ordered InAs₀.₂₅P₀.₂₅Sb₀.₅ (space group Cm)
functional: MN15
remark: doubtful: it includes the strain energy of another functional's geometry
E_mix (ref. In₂AsSb and In₂PSb, both Cm): -0.786 meV atom⁻¹

InAlO3 (space group R-3)
functional: B1WC
calculated minimum direct energy gap: 4.282 eV

VTaSi₂P₂ (space group P4mm), on the lattice of TaVSi2As2
functional: PBEsol+DMFT
calculated energy band gap: 0.0 eV

Al₆AgCuTa₄ (space group C2/m)
functional: SOGGA
D(E) averaged from about 0.4 eV below to about 0.4 eV above EF: 0.422 states/eV per atom

Sr₃NF₃ (space group Pm3̄m)
functional: PBEsol
remark: doubtful
average high-frequency dielectric constant: 3.725
directionally averaged lattice thermal conductivity κL at 300 K: 4.893 W/m·K
average lattice thermal conductivity of the isotopically pure crystal at 300 K: 4.900 W/m·K
direction-averaged n(0): 1.930

PbSn₂SiO₈ (space group Cmm2)
functional: PBEsol
me*: 0.16 mₑ

AuIn₄Sb₅ (space group Imm2)
functional: r2SCAN+SOC
volume: 34 Å³/atom

BaLiSeH (space group P4/nmm)
functional: LDA
me*: 0.38 mₑ

Ag₂Cs₃Br (space group P4/mmm)
functional: PBEsol
C33: 19.84 GPa
C44: 8.35 GPa
VRH Poisson's ratio: 0.236
longitudinal wave speed cL in a polycrystal: 2.091 km/s
transverse sound velocity vt of the polycrystalline aggregate: 1.229 km/s
Debye temperature from elastic constants: 118.9 K

rock salt MgO, +3% shear strain between [001] and [110]
functional: PBEsol+D3(BJ)
energy relative to the unstrained structure: 4.171 meV atom⁻¹
τ_shear: 4.420 GPa

GaIn₂Na₃O₆ (space group P3̄1m)
functional: LDA
calculated minimum direct energy gap: 2.196 eV

ordered SrSe₀.₅Te₀.₅ (space group R3̄m)
functional: r2SCAN
crystallographic density Dx: 4.631 g/cm3
average nearest-neighbour interatomic distance: 3.215 Å
lattice parameter a: 4.586 Å
c lattice constant: 22.55 Å
Sr-site bond length averaged over the 6 nearest neighbours: 3.248 Å

SnNiGe (space group F4̄3m)
functional: LAK
formation energy per atom: 0.0 eV/atom

ordered Cs₀.₅Rb₁.₅SbF₅ (space group Amm2)
functional: r2SCAN
average high-frequency dielectric constant: 2.333
direction-averaged n(0): 1.527

BeGeSb₂ (space group I4̄2d)
functional: r2SCAN
remark: doubtful
κL along the c axis at 300 K: 37.17 W/m·K

RhRuZrSc (space group P4mm)
functional: MACE-MPA-0 (machine-learned potential)
formation energy per atom: -0.8 eV/atom